{"formula": "Cs3AlF6", "sg": "I4/mmm", "xc": "r2SCAN meta-GGA", "threshold energy for strong absorption (10 per micrometer) [eV]": 7.993, "R at 589 nm [%]": 4.247, "refractive index at a wavelength of 589 nm": 1.519, "extinction coefficient k at 589 nm": 0.000, "refractive index at a wavelength of 193 nm": 1.658, "extinction coefficient k at 193 nm": 0.000}
{"formula": "AgAlO2", "sg": "P63/mmc", "case": "-1.2% biaxial strain in the (11-20) plane", "xc": "MS0", "threshold energy for strong absorption (10 per micrometer) [eV]": 2.926, "R at 589 nm [%]": 19.96, "refractive index at a wavelength of 589 nm": 2.615, "extinction coefficient k at 589 nm": 0.000, "refractive index at a wavelength of 193 nm": 0.825, "extinction coefficient k at 193 nm": 1.198}
{"formula": "BPH5Br", "sg": "#36", "xc": "r2SCAN+D3(BJ)", "threshold energy for strong absorption (10 per micrometer) [eV]": 5.622, "R at 589 nm [%]": 8.000, "refractive index at a wavelength of 589 nm": 1.789, "extinction coefficient k at 589 nm": 0.000, "refractive index at a wavelength of 193 nm": 2.328, "extinction coefficient k at 193 nm": 0.532}
{"formula": "CaSiF6", "sg": "#148", "xc": "DFT (PBEsol)", "threshold energy for strong absorption (10 per micrometer) [eV]": 8.854, "R at 589 nm [%]": 2.761, "refractive index at a wavelength of 589 nm": 1.399, "extinction coefficient k at 589 nm": 0.000, "refractive index at a wavelength of 193 nm": 1.485, "extinction coefficient k at 193 nm": 0.000}
{"formula": "chalcopyrite MgSiAs2", "sg": "#122", "case": "(100) plane strained biaxially by -3%", "xc": "SCAN", "threshold energy for strong absorption (10 per micrometer) [eV]": 2.634, "R at 589 nm [%]": 30.84, "refractive index at a wavelength of 589 nm": 3.498, "extinction coefficient k at 589 nm": 0.009, "refractive index at a wavelength of 193 nm": 1.634, "extinction coefficient k at 193 nm": 2.481}
{"formula": "PtRaCl6", "sg": "#166", "case": "(0001) plane strained biaxially by -0.75%", "xc": "DFT (PBEsol)", "threshold energy for strong absorption (10 per micrometer) [eV]": 2.311, "R at 589 nm [%]": 23.67, "refractive index at a wavelength of 589 nm": 2.875, "extinction coefficient k at 589 nm": 0.228, "refractive index at a wavelength of 193 nm": 1.886, "extinction coefficient k at 193 nm": 0.363}
{"formula": "PbGeAs2", "sg": "I-42d", "xc": "HSE06 hybrid DFT", "threshold energy for strong absorption (10 per micrometer) [eV]": 1.218, "R at 589 nm [%]": 57.07, "refractive index at a wavelength of 589 nm": 4.350, "extinction coefficient k at 589 nm": 3.451, "refractive index at a wavelength of 193 nm": 0.979, "extinction coefficient k at 193 nm": 2.311}
{"formula": "Ag2Li2TiS4", "sg": "I-42m", "case": "+2% uniaxial strain along [001]", "xc": "DFT (PBEsol)", "threshold energy for strong absorption (10 per micrometer) [eV]": 2.197, "R at 589 nm [%]": 31.78, "refractive index at a wavelength of 589 nm": 3.561, "extinction coefficient k at 589 nm": 0.282, "refractive index at a wavelength of 193 nm": 2.006, "extinction coefficient k at 193 nm": 0.993}
{"formula": "CaTi2O5", "sg": "P-1", "xc": "r2SCAN meta-GGA", "threshold energy for strong absorption (10 per micrometer) [eV]": 3.659, "R at 589 nm [%]": 16.05, "refractive index at a wavelength of 589 nm": 2.337, "extinction coefficient k at 589 nm": 0.000, "refractive index at a wavelength of 193 nm": 2.132, "extinction coefficient k at 193 nm": 1.226}
{"formula": "NaBrF2", "sg": "#166", "case": "ε_biax = -3.6% in the (0001) plane, all other strains zero", "xc": "r2SCAN meta-GGA", "threshold energy for strong absorption (10 per micrometer) [eV]": 5.432, "R at 589 nm [%]": 6.863, "refractive index at a wavelength of 589 nm": 1.710, "extinction coefficient k at 589 nm": 0.001, "refractive index at a wavelength of 193 nm": 2.763, "extinction coefficient k at 193 nm": 1.179}
{"formula": "SnZrTi2O8", "sg": "P422", "xc": "HSE06 hybrid DFT", "threshold energy for strong absorption (10 per micrometer) [eV]": 4.758, "R at 589 nm [%]": 16.38, "refractive index at a wavelength of 589 nm": 2.360, "extinction coefficient k at 589 nm": 0.000, "refractive index at a wavelength of 193 nm": 2.895, "extinction coefficient k at 193 nm": 1.080}
{"formula": "Zn5MgS6", "sg": "#21", "case": "-1% [001] uniaxial strain", "xc": "GW (G0W0 from PBEsol)", "threshold energy for strong absorption (10 per micrometer) [eV]": 4.760, "R at 589 nm [%]": 15.73, "refractive index at a wavelength of 589 nm": 2.314, "extinction coefficient k at 589 nm": 0.000, "refractive index at a wavelength of 193 nm": 3.280, "extinction coefficient k at 193 nm": 0.885}